Calculated properties

| compound | symmetry | method | remark | average electron effective mass [m_0] |
|---|---|---|---|---|
| Sc3Al3P2O6 | C2/m, No. 12 | EV93 | - | 1.96 |
| TlHSe | I4mm, No. 107 | TM | doubtful | 0.46 |
| Ca2BaTe3 | P-3m1 | TASK | - | 0.38 |
| Cd4HgTe5 | I-4, No. 82 | PBEsol | - | 0.03 |
| SrCa2P2 | P-3m1, No. 164 | LDA | - | 0.69 |
| CdZn3S3Se | Pmm2, No. 25 | PBEsol | - | 0.13 |
| Mg2HgZnS4 | P-4m2, No. 115 | HSE06 | - | 0.23 |
| As4Se4I3Br | Cm | r2SCAN+D3(BJ) | - | 0.25 |
| CsNa2I3 | P-3m1, No. 164 | LDA | - | 0.29 |
| YSc2Al2N5 | Cm, No. 8 | r2SCAN+D3(BJ) | - | 0.35 |
| Ba3La4O9 | R32 | r2SCAN | - | 0.64 |
| Cs2AuH5 | I4mm, No. 107 | PBEsol+D3 | - | 0.68 |
| CaMnS2O8 | C2/m, No. 12 | LDA | - | 2.72 |
| Ga5AlP2As4 | R3, No. 146 | PBEsol | - | 0.10 |
| Mg4ZnHgO6 | C2/m | BEEF-vdW | - | 0.26 |
| Ba3SeTe2 | Immm | rev-vdW-DF2 | doubtful | 0.33 |
| Mg2AsPSe6 | R3, No. 146 | mBEEF | - | 0.65 |
| Mg3Zn3Se4Te2 | P3m1, No. 156 | r2SCAN+rVV10 | - | 0.20 |
| Rb3KNa4S4 | I4mm | MS0 | - | 0.32 |
| Mg2BrI3 | Pm, No. 6 | HLE17 | - | 0.75 |
| LaBiO4 | C2/c | LDA | - | 0.37 |
| Mg2InSbO6 | R3, No. 146 | LDA | - | 0.32 |
| CsRbAuAs | Ama2, No. 40 | EV93 | doubtful | 0.52 |
| Na2HOBr | P2_1/m, No. 11 | PBEsol+D3 | - | 0.34 |
| AuIrS2 | R-3m, No. 166 | PBEsol | - | 0.37 |
| Hf2ZrS4Se2 | P3m1 | HSE06+D3(BJ) | - | 0.54 |
| MgHfIrAl | F-43m, No. 216 | r2SCAN | - | 1.25 |
| InSb3Se3Te3 | Pm, No. 6 | BEEF-vdW | doubtful: the gap is so narrow that the bands may be inverted | 0.33 |
| BaZrV2O8 | P-3m1, No. 164 | PBEsol | - | 1.07 |
| Te2As2S | R-3m | PBEsol | - | 0.09 |
| Ba2La2Ag2SeS5 | Cm, No. 8 | LDA | - | 0.26 |
| CdSnGeO2Br2 | Cm, No. 8 | LDA | - | 0.41 |